Calculated properties

## hydrogenated amorphous SiCN with 21 atomic percent hydrogen (simulated as Si₄₆N₃₂C₂₆H₂₈), reaction Si-N + H2O → Si-OH + H-N of one molecule with one Si-N bond, at one 1.79 Å bond picked for a low transition state and for a low product, with the attacked Si bonded to 1 H and 3 N, and the leaving N to 3 Si at angles of 89° and 120° to the bond
rev-vdW-DF2 on r2SCAN+rVV10 geometries results
remark: the same calculation in r2SCAN+rVV10 missed its lab check on reaction energies; the glass is a bond-switching model; this glass's gap and easiest reactions may be those of defects
ΔE_rxn (vs. free molecule + empty glass, negative = favourable): -1.59 eV

## H-terminated Si(001)-(2×1) with a subsurface C neighbour (one atom, just below the reaction site), reaction SiCl2(g) + H* → SiHCl2* (insertion in a surface bond) at a surface Si atom, 2.36 nm² simulation cell
r2SCAN+rVV10 results
d(Si–Si) at the TS (bond formed): 2.36 Å
TS distance between the Si and H atoms that become bonded: 1.65 Å
TS bond length of the Si–H bond that is cleaved: 1.84 Å
lower bound on ν‡ (imaginary mode, absolute value): 313 cm⁻¹

## F2 adsorbed on Si(100)-(2×1), with one Cl on each dimer atom, coverage 0.85 per nm², reacted: split into 2 × F (on Si), 1 F-F bond opened
RPBE-D3//r2SCAN+rVV10 results
remark: not checked against measurements; other products may be lower
reactive adsorption energy from the gas (negative if exothermic): -5.93 eV

## C [Fd-3m], Al on C's site next to B on C's site, in its lowest form at each charge
r2SCAN results
(0/-1) defect level above the top of the valence band: 1.70 eV
pressure coefficient of ε(0/-1) − E_V: 4 meV/GPa
linear pressure coefficient of E_CBM − ε(0/-1): 1 meV/GPa

## gaseous NbBr2, name: niobium dibromide
ωB97M-V//ωB97X-D3(BJ) results
remark: a ground state's spin is unsure
energy change on structural relaxation of the anion after vertical electron attachment: -0.24 eV

## Mo in place of one Nb atom in the top plane of the Nb(110) surface
rev-vdW-DF2 results
Mo z-coordinate relative to the top atoms of the clean slab (positive towards vacuum): -0.13 Å
Mo displacement from the ideal lattice site: 0.14 Å
nearest-neighbor Mo–Nb distance: 2.67 Å
Bader effective charge of Mo: -0.57 e
largest atomic displacement in the host lattice: 0.06 Å

## the reaction ZnI* → Zn* + I* on Mo(110)
harmonic transition-state theory on r2SCAN+rVV10//rev-vdW-DF2 results
remark: the same calculation in rev-vdW-DF2 missed its lab check on barriers; the path may rise further; the barrier may be far too high, as the path may not begin at the reactant's lowest pose; the path may not begin at the reactant's pose; only an estimate, as no saddle converged
300 °C reverse rate constant per site at unit coverages, log10(k/s⁻¹): 2.1

## gas-phase dissociative ionization e⁻ + ZnCl2(NCMe) → ZnCl2⁺ + MeCN + 2 e⁻, NCMe: acetonitrile
B2GP-PLYP-D3(BJ)//ωB97X-D3(BJ) results
remark: not checked against measurements
thermochemical reaction threshold ΔE(0 K): 12.35 eV

## rutile GeO₂, Mgᵢ migration, path: the lowest for long-range travel along one line, charge +2
PBEsol results
remark: not checked against measurements
E_mig: 0.37 eV
activation volume for migration (positive when the barrier increases with pressure): 1.4 Å³
dE_m/dε for in-plane biaxial strain, (001) plane (ε > 0 in tension): -43 meV/%
change in migration barrier per unit tensile strain, uniaxial stress along [100]: -11 meV/%

## a-In–Ga–Zn–O with cation ratio In:Ga:Zn = 10:1:1, In atom (with a share of the trapped electrons; neighbours O at 2.11, 2.14, 2.24, 2.29 and 2.31 Å; nearest metal In at 2.88 Å; 1.91 Å from the defect) at an O vacancy (charge 0; the missing O was bonded to 3 In; nearest metals In at 1.3 Å, In at 1.9 Å, In at 2.5 Å, In at 3.6 Å and In at 3.6 Å)
r2SCAN ΔSCF results
remark: not checked against measurements; a learned potential made the glass; includes a lasting rearrangement of the glass
In 3d XPS binding energy shift vs. the mean over In atoms in the defect-free film: -0.37 eV

## Al(C₂H₅)Cl₂ on Al-terminated θ-CuAl₂(001)
detailed balance with unit sticking on rev-vdW-DF2 results
remark: this method missed its lab check on binding energies
common logarithm of the desorption rate coefficient k_des in s⁻¹ at 200 °C: 0.1
common logarithm of the desorption rate coefficient k_des in s⁻¹ at 300 °C: 3.0
common logarithm of the desorption rate coefficient k_des in s⁻¹ at 400 °C: 5.1

## NH₂/NH-terminated β-Si₃N₄(0001) with 6.0 NH₂ nm⁻² and 6.0 NH nm⁻², F atom (in F5H5HfN3W; bonded to W; accepting an H bond from N; one of 3 alike) of the adsorbed product of the step Hf-N-H* + WF6 → Hf-N-WF5* + HF (earlier: HfCl4 binds at N-H and loses Cl as HCl, then NH3 replaces the grafted group's Cl with NH2, releasing HCl (three times)), at a coverage of 0.67/nm²
HSE06 ΔSCF on r2SCAN+rVV10 geometries results
remark: not checked against measurements; the product may have lower forms
ΔE_B(F 1s) relative to W-bonded F in WF₆ gas: -4.46 eV

## Si dangling bond (backed by three N) with added H near the interface of SiO2 on Si3N4, z = 6.8 Å into amorphous Si₃N₄, with z = 0 at interface 1
HSE06 results
remark: one site in one model
net spin moment, q = 0: 0.00 μB

## dipolar dissociation (DD) channel e⁻ + SiHF₂I → H⁻ + [SiF₂I]⁺ + e⁻ (gas phase)
PBE0-D3(BJ)//ωB97X-D3(BJ) results
remark: not checked against measurements
thermochemical reaction threshold ΔE(0 K): 11.39 eV

## Ir adatom on a free-standing h-BN monolayer with a 21.8° 5-7 grain boundary with N-N bonds, transition state for permeation through the layer
r2SCAN+rVV10 results
remark: the highest hop lies on one face, not in the crossing
distortion energy of the sheet: 1.85 eV

## oxygen vacancy near the interface of (0001)-oriented Al₀.₂₅Ga₀.₇₅N with Al₂O₃, 0.8 Å into the amorphous Al2O3 from interface 1, the Ga face, (0001), of Al0.25Ga0.75N against Al2O3, total charge 0, reaction: the O vacancy + H2 → 2 H on its cations
r2SCAN+rVV10 results
remark: one path at one site in one model; an end point may not be fully relaxed; more than one step, with one saddle converged; not checked against measurements
forward energy barrier: 0.60 eV

## uncharged aqueous species [Ti(C₆H₄O₂)(OH)₂(H₂O)₂], distorted octahedral, singlet, ligand bound by 2 phenolic O; ligand, in any protonation state: catecholate
B3LYP-D4/C-PCM with no outer waters results
shortest bond length from Ti to the ligand's phenolic O: 1.919 Å
longest bond length from Ti to the ligand's phenolic O: 1.969 Å
shortest titanium–hydroxide bond length: 1.841 Å
d_max(Ti–OH): 1.847 Å
shortest titanium–water bond length: 2.168 Å
longest Ti–water bond distance: 2.230 Å

## β-Ga2O3 (C2/m) with H on 1.67% of the O sites (9.5×10²⁰ cm⁻³), periodic array of neutral dopants, site beside 3 Ga (1 of them tetrahedral), at the undoped r2SCAN lattice, site symmetry m, no spin-orbit coupling
LAK on r2SCAN geometries results
remark: the same calculation in HSE06 missed its lab check; another form is close in energy, and other methods may prefer it
a-axis optical mass m*_opt (undoped host, rigid bands, same electron concentration): 0.436 m0
optical effective mass along b of the undoped host in the rigid-band approximation at the same electron concentration: 0.425 m0
optical (conductivity) effective mass of electrons in the c* direction (undoped host, RBA, same carrier density): 0.419 m0

## first transition state in the aqueous cleavage of the Si-O bond of Si(OSiH3)F2-OSiH3 (a cluster model of SiO2) by H2O2 (keeping its O-O bond), 3 further explicit waters, etchant at 1 mol/L, associative path; at this point: Si-O forms and H transfer
B3LYP-D4/C-PCM results
interatomic distance r(Si-O) for the bond to the departing group: 1.625 Å
magnitude of the imaginary vibrational frequency: 418 cm⁻¹
Si···O distance for the bond being formed: 1.945 Å
attack angle relative to the bond to the leaving group: 90 degrees

## PbHfO₃ perovskite, R3c, stress-free, axes a_pc ≤ b_pc ≤ c_pc
r2SCAN+rVV10 results
remark: not checked against measurements
average bond angle at anions shared by neighboring octahedra: 162.3 degrees
largest cell-angle deviation Δθ_max from 90°: 0.2 degrees

## nucleophilic cleavage of the Ge–H bond in Ge(GeH₃)₂F–H (a cluster model for Ge) by the F⁻ anion in aqueous media, 3 added explicit waters, c(etchant) = 1 mol/L, along the associative path
ωB97M-V/SMD//B3LYP-D4 results
remark: this method missed its lab check; no saddle was found, so a constrained structure stands in for it
electronic energy of transition state 1 (germanium–fluorine bond formation) referenced to the infinitely separated reactants: -29.4 kJ/mol

## Cu placed in a single Ti vacancy 1.3 Å below the γ-TiAl(110) surface with Al termination, 4-atom cell indexing
r2SCAN+rVV10 on rescaled rev-vdW-DF2 geometries results
remark: the same calculation in rev-vdW-DF2 missed its lab check on pure metals; the slab may have a lower magnetic state
substitution energy E_sub (Cu on the Ti site, elemental solid reference states): 0.73 eV
energy of the impurity at this site relative to the same kind of site 4.2 Å deep (negative means more stable here): 0.07 eV

## low-density amorphous InGaZnO₄ (5.53 g/cm³), O atom (bonded to 1 In and 2 Ga at 1.85 to 2.13 Å), quenched sample no. 5, free of defects
LAK on r2SCAN geometries results
remark: such values missed their lab check; a learned potential made the glass
¹⁷O NMR quadrupolar coupling parameter C_Q: 3.29 MHz

## OH- and H-covered (101̄0) face of GaN (one OH on each topmost gallium, one H on each topmost nitrogen), etch step *Ga + *NH2 + HF(g) → *Ga-F + NH3(g) (HF turning NH2 into NH3; once the site has reacted with 1 HF), lateral cell size: 0.99 nm²
r2SCAN+rVV10 results
ZPE correction to the reactant adsorption energy: 0.05 eV
zero-point correction ΔE_ZPE to the energy of reaction from isolated reactants to isolated products: -0.03 eV

## wurtzite-structure AlN with 16.7% of its cation sites occupied by B, (0001) epitaxial film, biaxial strain of +1%, alloy modelled by one Al₄₀B₈N₄₈ SQS, spatially uniform P reversal passing through hexagonal BN-like layers
r2SCAN results
remark: the same calculation in r2SCAN+rVV10 missed its lab check; real films switch at far lower fields
intrinsic coercive field for forward switching, from the steepest slope of the energy path: 35.3 MV/cm
intrinsic coercive field from max. dE/dP along the path, backward switching: 34.6 MV/cm

## 2L α-In₂Se₃ (tetrahedral sides inward, AcBbA/BcCaB → AcBbA/CaAbC sliding), compressive normal stress of 4 GPa across the layers, letters run bottom to top, capital letters denote anions
HSE06-D3(BJ) on r2SCAN+rVV10 geometries results
remark: not checked against measurements; a layer's own planes slip at some shifts, so it may keep its form only by symmetry
change in the electrostatic potential jump, upper minus lower vacuum: -0.3 mV
2D ferroelectric polarization (half the magnitude of the out-of-plane dipole change per area on switching): 0.001 pC/m

## amorphous Al2O3 with 7.2 OH per nm², WOCl4 adsorbed, 1.11 nm² cell, gas at 10 Pa
transition-state theory on rev-vdW-DF2//r2SCAN+rVV10 results
remark: not checked against measurements; includes a surface proton's move; one patch of a glass that a learned potential made; the slab has a lower form
log10 of the equilibrium fractional coverage by the intact molecule at 250 °C, ignoring reactions: -1.3

## Al₀.₆₇Sc₀.₃₃N in the flat-layer P6_3/mmc-type hexagonal structure (planarity imposed), 8.33% of cation sites occupied by La, wz (0001) in-plane lattice, ε_∥ = +1%, 1 SQS, Al₂₈Sc₁₆La₄N₄₈
HSE06 on r2SCAN+rVV10 geometries results
remark: this method missed its lab check
calculated VBM–CBM gap (counting any defect levels): 2.1 eV

## hydrogen-terminated Ge(001)-2×1 surface, reaction SiH4(g) + H* → SiH3* + H2(g) (exchange with a surface group; the molecule's Si atom gives one of its own H atoms to the leaving group, and takes the surface's) at a surface Ge atom, 2.56 nm² simulation cell
r2SCAN+rVV10 results
new Si-Ge bond length in the product: 2.37 Å
new Si-H bond length in the product: 1.49 Å

## single Mo adatom on Ag-substituted Ru(0001) (Ag in 1/4 of the top layer)
RPBE results
remark: not checked against measurements; the added element's arrangement is assumed
activation energy for adatom hopping along the easiest direction: 2.108 eV
adatom–substrate atom exchange barrier: 1.740 eV

## baddeleyite-type HfO₂, C in an interstitial position, net spin moment: 0 μB for charge +2, 1 μB for charge +1
r2SCAN results
remark: such energies were too low in their lab check
vertical photoluminescence energy for electron capture at charge +2: 0.61 eV
vertical excitation energy from the defect level to the CBM, initial charge state +1: 3.45 eV

## N_Te defect in a free-standing GaTe monolayer
r2SCAN+rVV10 with spin–orbit coupling results
remark: such values missed their lab check
(+1/0) defect level above the top of the valence band: -0.24 eV
(+1/0) defect level below the bottom of the conduction band: 1.95 eV
vacuum-referenced (+1/0) charge transition level: -5.65 eV
(0/-1) defect level above the top of the valence band: 0.64 eV
(0/-1) defect level below the bottom of the conduction band: 1.07 eV
vacuum-referenced (0/-1) charge transition level: -4.77 eV